Calculated properties

At the HSE12s level, TaNi5 [Cmmm, #65] shows an average DOS within approximately ±0.2 eV of the Fermi level of 0.421 states/eV per atom.
According to LDA, SnPbSi [P3m1, #156] (same cell size and shape as SnGeSi) has an average DOS within approximately ±0.2 eV of the Fermi level of 0.134 states/eV per atom.
At the LDA level, Ti2VSn [P4/mmm, #123] shows an average DOS within approximately ±0.2 eV of the Fermi level of 0.856 states/eV per atom and a mean Fermi speed of 2.822 10⁵ m/s.
At the HSEsol+SOC level, ScTaP2 [R-3m, #166] (same cell size and shape as ScZrP2) shows an average DOS within approximately ±0.2 eV of the Fermi level of 0.332 states/eV per atom and a mean Fermi speed of 5.647 10⁵ m/s.
At the WC level, rock-salt zirconium carbide [Fm-3m, #225] (+1.5% biaxial strain parallel to (110)) shows an average DOS within approximately ±0.2 eV of the Fermi level of 0.157 states/eV per atom and a mean Fermi speed of 5.412 10⁵ m/s.
At the PBEsol level, vanadium monoxide (VO) [R-3m, #166] shows an average DOS within approximately ±0.2 eV of the Fermi level of 0.692 states/eV per atom and a mean Fermi speed of 4.649 10⁵ m/s.
At the LAK level, Pb2Si [Imma] shows an average DOS within approximately ±0.2 eV of the Fermi level of 0.472 states/eV per atom.
At the mBEEF level, ZnAg5 [P4/mmm, #123] shows an average DOS within approximately ±0.2 eV of the Fermi level of 0.267 states/eV per atom.
According to WC, Au3Ag2 [C2/m, #12] has an average DOS within approximately ±0.2 eV of the Fermi level of 0.256 states/eV per atom.
According to LDA, PdAu2In [P4/mmm, #123] has an average DOS within approximately ±0.2 eV of the Fermi level of 0.437 states/eV per atom and a mean Fermi speed of 6.816 10⁵ m/s.
According to r²SCAN-L, ruthenium (Ru) [Fmm2, #42] has an average DOS within approximately ±0.2 eV of the Fermi level of 0.844 states/eV per atom, a mean Fermi speed of 5.548 10⁵ m/s and a structural energy difference ΔE relative to the hcp phase of 109.0 meV/atom.
According to HSE06, Pb2Si3Ge5 [R3m] has an average DOS within approximately ±0.2 eV of the Fermi level of 0.058 states/eV per atom.
At the r2SCAN level, TaNbMoPd [F-43m, #216] shows an average DOS within approximately ±0.2 eV of the Fermi level of 1.098 states/eV per atom, a mean Fermi speed of 3.586 10⁵ m/s, a Drude plasma energy ħω_p averaged over directions of 5.653 eV and a ρ0λ averaged over transport directions of 6.606 10⁻¹⁶ Ω m².
According to r2SCAN, Ag4Al3 [Immm, #71] (-2% biaxial strain parallel to (001)) has an average DOS within approximately ±0.2 eV of the Fermi level of 0.227 states/eV per atom, an E_strain of 6.797 meV/atom and a mean in-plane stress σ∥ (positive = tensile) of -3.454 GPa.
According to r2SCAN, CaAu2P4 [I4/mmm, #139] (same cell size and shape as CaNi2P4) has an average DOS within approximately ±0.2 eV of the Fermi level of 0.476 states/eV per atom.
At the OFR2 level, La2Rh2Sb [Immm, #71] shows an average DOS within approximately ±0.2 eV of the Fermi level of 0.503 states/eV per atom.
According to WC, LaCoSn5 [P4/mmm] has an average DOS within approximately ±0.2 eV of the Fermi level of 0.588 states/eV per atom.
At the LDA level, In2CoSn [P6_3/mmc, #194] shows an average DOS within approximately ±0.2 eV of the Fermi level of 0.648 states/eV per atom, a spin polarization near the Fermi level of -9.96 % and a largest single-site spin moment (m_max) of 0.810 μ_B.
At the MN15-L level, Cu3AsSe3S [R3m, #160] shows an average DOS within approximately ±0.2 eV of the Fermi level of 0.270 states/eV per atom.
At the vdW-DF-C09 level, LaNiAl4Ge2 [R-3m] (+2% biaxial strain in the (0001) plane) shows an average DOS within approximately ±0.2 eV of the Fermi level of 0.250 states/eV per atom.
At the rVV10 level, Ti3S3Se2Te [R3] (+2.4% uniaxial strain along [0001]) shows an average DOS within approximately ±0.2 eV of the Fermi level of 0.366 states/eV per atom, an E_strain of 1.490 meV/atom and a uniaxial tensile stress (negative in compression) of 0.823 GPa.
At the HSE06 level, In3Sn [Pm-3m, #221] (remark: doubtful) shows an average DOS within approximately ±0.2 eV of the Fermi level of 0.395 states/eV per atom and a mean Fermi speed of 10.76 10⁵ m/s.
According to r2SCAN, Ba2Cd2Au4ZnHg [C222, #21] (remark: doubtful) has an average DOS within approximately ±0.2 eV of the Fermi level of 0.456 states/eV per atom.
According to LDA, CaRuGa2 [P4/mmm, #123] has an average DOS within approximately ±0.2 eV of the Fermi level of 0.333 states/eV per atom and a mean Fermi speed of 5.026 10⁵ m/s.
According to WC+SOC, TaNbMo6 [P4/mmm, #123] has an average DOS within approximately ±0.2 eV of the Fermi level of 0.493 states/eV per atom.
According to optB88-vdW, W2Nb2CN3 [Amm2] has an average DOS within approximately ±0.2 eV of the Fermi level of 0.278 states/eV per atom.
According to r2SCAN, Sc4S [R-3m, #166] has an average DOS within approximately ±0.2 eV of the Fermi level of 1.237 states/eV per atom.
At the LDA level, infinite-layer SrCuO2 [P4/mmm, #123] (+0.8% biaxial strain parallel to (001)) shows an average DOS within approximately ±0.2 eV of the Fermi level of 0.175 states/eV per atom, a mean Fermi speed of 6.834 10⁵ m/s, an E_strain of 1.987 meV/atom and a mean in-plane stress σ∥ (positive = tensile) of 3.159 GPa.
According to r2SCAN, BaCuGe3 [I4mm, #107] has an average DOS within approximately ±0.2 eV of the Fermi level of 0.197 states/eV per atom, a Drude plasma energy ħω_p averaged over directions of 4.895 eV, a bare in-plane plasma frequency ωp,ab of 5.803 eV, a c-axis unscreened plasma energy of 2.128 eV, a ρ0λ averaged over transport directions of 22.23 10⁻¹⁶ Ω m² and an in-plane ρλ product of 16.21 10⁻¹⁶ Ω m².
At the LDA level, BaGa4Al3 [P4/mmm, #123] shows an average DOS within approximately ±0.2 eV of the Fermi level of 0.298 states/eV per atom.
According to LDA, Cs2NaZnF6 [Fm-3m, #225] (at 16 GPa) (remark: doubtful: the average over energy may be far from the value at the Fermi level itself, and can even change the other way) has an average DOS within approximately ±0.2 eV of the Fermi level of 1.158 states/eV per atom.
According to r2SCAN, CuZnSn2O6 [R3, #146] (remark: doubtful: the cell's symmetry or starting geometry may have kept it from a lower structure) has an average DOS within approximately ±0.2 eV of the Fermi level of 0.423 states/eV per atom and a spin polarization near the Fermi level of -100 %.